Calculated properties

Compound & Symmetry & Theory & Phonon thermal conductivity at room temperature (Slack model) [W m-1 K-1] \\
\hline
Mg3NiO4 & No. 221 & Slack's formula on r2SCAN+U's elastic constants & 50.6 \\
scheelite-type NaTcO4 & - & Slack's formula on r2SCAN's elastic constants & 1.27 \\
Ba4P2O & No. 14 & Slack's formula on r2SCAN's elastic constants & 1.9 \\
Ga2AlAsSe3 & Cm & Slack's formula on r2SCAN's elastic constants & 5.8 \\
SrFe(PO4)F2 & No. 14 & Slack's formula on r2SCAN+U's elastic constants & 2.1 \\
ThOS & P4/nmm & Slack's formula on r2SCAN's elastic constants & 11.4 \\
pyrite-type ZnSe2 & - & Slack's formula on r2SCAN+rVV10's elastic constants & 2.9 \\
elpasolite-type K2NaGaF6 & Fm-3m & Slack's formula on r2SCAN's elastic constants & 4.86 \\
AgIn3P2Te2 & No. 115 & Slack's formula on r2SCAN's elastic constants & 1.8 \\
Ca2Ga4Si5O18 & No. 66 & Slack's formula on r2SCAN's elastic constants & 1.44 \\
MgGaAlS4 & No. 82 & Slack's formula on r2SCAN+rVV10's elastic constants & 4.6 \\
Mg3ZnO4 & Pm-3m & Slack's formula on r2SCAN's elastic constants & 39.6 \\
Sc2TeO6 & P42/mnm & Slack's formula on r2SCAN's elastic constants & 11.0 \\
quadruple perovskite LaCu3Cr4O12 & - & Slack's formula on r2SCAN+U's elastic constants & 14.7 \\
GdCuW2O8 & No. 2 & Slack's formula on r2SCAN+U's elastic constants & 1.71 \\